Simulation summary

Calculations on YAu4Zn6 (space group P-6m2) with r2SCAN meta-GGA yield a reflectance at 450 nm of 68 %, a reflectance at 550 nm of 71 %, a reflectance at 633 nm of 74 % and a reflectance at 650 nm of 74 %.
Calculations on NaBiMoReO₈ (space group I-4, tetragonal) with r2SCAN+U yield a mh (∥ ab) of 2.4 m_e.